trigonal NiCoSnF6 (P312, trigonal) by r2SCAN+U → ⟨V_Bader⟩(Ni) 8.8 Å³, ⟨V_Bader⟩(Co) 9.2 Å³, ⟨V_Bader⟩(Sn) 20.0 Å³, ⟨V_Bader⟩(F) 14.6 Å³
monoclinic BaIr2P2 (C2/c, monoclinic) by r²SCAN → Ba 5p electron count per atom (filled states) 6.0, barium 5p band centre (filled states only, Fermi level at zero) -13.56 eV, Ir 5d electron count per atom (filled states) 8.0, iridium 5d band centre (filled states only, Fermi level at zero) -3.61 eV, P 3p electron count per atom (filled states) 3.7, phosphorus 3p band centre (filled states only, Fermi level at zero) -4.98 eV
triclinic CoTa2F12 (P-1, triclinic) by r2SCAN+U+rVV10 → ⟨V_Bader⟩(Co) 9.1 Å³, ⟨V_Bader⟩(Ta) 8.7 Å³, ⟨V_Bader⟩(F) 14.2 Å³
rhombohedral RbK3Zn4Cl12 (R32, rhombohedral) by r2SCAN+rVV10 → ⟨V_Bader⟩(Rb) 30.2 Å³, ⟨V_Bader⟩(K) 21.0 Å³, ⟨V_Bader⟩(Zn) 16.0 Å³, ⟨V_Bader⟩(Cl) 37.8 Å³
tetragonal FrIF4 (I4/mcm, tetragonal) by r²SCAN → ⟨V_Bader⟩(Fr) 41.6 Å³, ⟨V_Bader⟩(I) 26.4 Å³, ⟨V_Bader⟩(F) 18.3 Å³
monoclinic Ba2V3O8(OH) (P21/m, monoclinic) by r2SCAN+U → main component Vzz of the EFG tensor at H 3.26 ×10²¹ V/m², ηQ(H) 0.03, unsigned quadrupole coupling constant (QCC) of H 0.225 MHz, highest NQR transition frequency for H 0.170 MHz
tetragonal Ni2AuGa (P4/mmm, tetragonal) by r²SCAN → maximum ρλ over the transport axes 32.5 ×10⁻¹⁶ Ω m²
monoclinic La4IrPtAu2 (P2/m, monoclinic) by r²SCAN → bulk modulus B0 67 GPa
trigonal NiPt2Zn3 (P-3m1, trigonal) by r²SCAN → ⟨V_Bader⟩(Ni) 12.1 Å³, ⟨V_Bader⟩(Pt) 18.7 Å³, ⟨V_Bader⟩(Zn) 10.3 Å³
Sr2Ru2Ga2C (C2/m) by r²SCAN → computed energy band gap 0.00 eV
orthorhombic Sc3Cu4Sn4 (Immm, orthorhombic) by r²SCAN → N_3d(EF) of Sc in states/(eV·Sc atom) 0.42, N_3d(EF) of Cu in states/(eV·Cu atom) 0.057, N_5s(EF) of Sn in states/(eV·Sn atom) 0.010, N_5p(EF) of Sn in states/(eV·Sn atom) 0.15
tetragonal Sr3ScIn4 (P4/mmm, tetragonal) by r²SCAN → Sc 3d electron count per atom (filled states) 1.7, scandium 3d band centre (filled states only, Fermi level at zero) -1.54 eV, In 5s electron count per atom (filled states) 1.5, indium 5s band centre (filled states only, Fermi level at zero) -5.30 eV, In 5p electron count per atom (filled states) 2.6, indium 5p band centre (filled states only, Fermi level at zero) -1.54 eV